formula, symmetry, method, Drude plasma frequency [eV], root mean square (RMS) electron velocity on the Fermi surface [×10⁵ m/s], ρλ [×10⁻¹⁶ Ω m²], minimum plasma frequency [eV], maximum plasma frequency [eV], electrical resistivity times electron mean free path (ρ·λ) for transport along the best axis [×10⁻¹⁶ Ω m²]
Ca3Rh2Cu, P4/mmm, r2SCAN meta-GGA, 4.62, 6.53, 16.0, 3.98, 4.91, 14.0
DyTi2Ga4, No. 139, r2SCAN meta-GGA, 2.70, 3.10, 22.8, 2.51, 3.04, 19.3
TlPdTe, No. 12, r2SCAN+rVV10, 2.75, 5.33, 36.7, 1.82, 3.29, 25.9
Ti2Nb3Mo4, No. 164, r2SCAN meta-GGA, 4.81, 3.74, 8.78, 4.72, 4.86, 8.48
NiSn, No. 55, r2SCAN meta-GGA, 4.27, 5.93, 17.1, 2.67, 5.96, 9.27
Sc4ZrNi2Bi, No. 140, r2SCAN meta-GGA, 1.93, 1.96, 28.5, 1.23, 2.20, 22.4
CaSc2Zn3, No. 123, r2SCAN meta-GGA, 4.01, 4.43, 14.2, 2.81, 4.49, 11.9
Pt2HfGe, No. 63, r2SCAN meta-GGA, 3.98, 4.94, 16.0, 2.53, 4.71, 12.2
Pd5Cu2Au, No. 71, r2SCAN meta-GGA, 4.37, 3.40, 10.2, 3.48, 5.65, 6.53
Ag4Au4Te, I4/mmm, r2SCAN meta-GGA, 5.40, 8.48, 15.0, 4.95, 5.62, 14.2
Sc2CoAs, No. 11, r2SCAN meta-GGA, 1.68, 2.63, 47.9, 0.62, 2.40, 24.8
La2Pt2Ag, No. 127, r2SCAN meta-GGA, 3.20, 3.61, 19.6, 3.05, 3.48, 15.5
Y5Cu2Te2, No. 64, r2SCAN+rVV10, 1.44, 1.76, 45.3, 1.04, 1.70, 33.1
MgHfZr2, No. 123, r2SCAN meta-GGA, 3.93, 3.72, 12.9, 3.47, 4.14, 11.1
Pd6Bi2Te, No. 71, r2SCAN meta-GGA, 3.94, 5.15, 19.2, 3.05, 4.55, 15.5
Ba6PdPtAu, P-31c, r2SCAN meta-GGA, 2.18, 3.79, 41.6, 2.12, 2.29, 35.2
Pd4B, I41/amd, r2SCAN meta-GGA, 5.03, 6.36, 12.7, 4.95, 5.07, 12.6
Sr4InBi, No. 59, r2SCAN meta-GGA, 0.98, 3.85, 205, 0.87, 1.13, 163
Sr2Pt4In3Bi, P-4m2, r2SCAN meta-GGA, 4.02, 6.26, 20.0, 2.11, 4.69, 14.9
Pd14CuIn, Amm2, r2SCAN meta-GGA, 4.19, 3.08, 10.7, 3.31, 4.77, 8.31
Ag5Cl8, No. 12, r2SCAN+rVV10, 1.46, 2.21, 57.8, 0.41, 2.36, 23.3
Y5CTe4, No. 79, r2SCAN+rVV10, 3.30, 4.19, 20.3, 2.98, 3.87, 17.2
SrMg2ZnGe, I4mm, r2SCAN meta-GGA, 4.19, 7.14, 20.7, 3.78, 4.39, 19.5
LaMg5Ag4, No. 123, r2SCAN meta-GGA, 5.55, 6.84, 12.1, 4.09, 6.16, 10.3
Ag3In5, No. 193, r2SCAN meta-GGA, 6.00, 9.82, 14.6, 5.13, 6.39, 13.1
MnCr2AsO8, Cmmm, r2SCAN+U, 1.30, 1.86, 58.2, 0.83, 1.50, 42.6
La3CO2, No. 71, r2SCAN meta-GGA, 3.95, 6.56, 21.1, 3.78, 4.14, 19.9
CaLa5Te8, No. 82, r2SCAN+rVV10, 1.44, 2.07, 50.6, 1.40, 1.52, 46.7
Ba4Ge2O, No. 11, r2SCAN meta-GGA, 0.77, 2.21, 202, 0.54, 0.89, 150
PtAu2Zn2, No. 65, r2SCAN meta-GGA, 7.15, 12.3, 12.1, 6.53, 8.01, 9.80
MgPtCuAu, Pmmm, r2SCAN meta-GGA, 5.71, 9.91, 15.8, 4.78, 6.13, 13.3
Rb3Ag2CrF9, No. 164, r2SCAN+U, 0.57, 1.03, 180, 0.36, 0.66, 148